| Compound | Case | Method | Remark | Wall energy [mJ/m²] | Barrier for the whole wall to move one step [mJ/m²] | Change in polarization across the wall [μC/cm²] |
|---|---|---|---|---|---|---|
| 180° polarization domain wall on (101̄0) in wurtzite-structure ZnSe | the zigzag inversion boundary IDB*, at -3% biaxial strain across the polar axis | r²SCAN+rVV10 | not checked against measurements | 187.6 | 291.5 | 126.1 |